Calculated properties

The reaction B-O-H* + ZnEt2 → B-O-ZnEt* + C2H6 (next cycle's ligand exchange; following O-H* + BCl3 → O-BCl2* + HCl and then O-BCl2* + H2O → O-BCl(OH)* + HCl and then O-BCl(OH)* + H2O → O-B(OH)2* + HCl; the grafted B is bonded to one O of the surface) on α-cristobalite SiO2(101) at a hydroxyl coverage of 4.9 nm⁻² (one OH per silanol Si) (1.63 nm² supercell) was studied in r2SCAN+rVV10 (remark: not checked against measurements), where its adsorption energy prior to reaction (negative values indicate binding) equals -0.71 eV, its reaction energy after byproduct desorption, relative to the separated reactants equals -1.54 eV, its ΔE from infinitely separated reactants to infinitely separated products for the best of the sites tested equals -1.64 eV, its reaction energy from isolated reactants to adsorbed products (before desorption) equals -1.74 eV and its volatile by-product desorption energy equals 0.19 eV.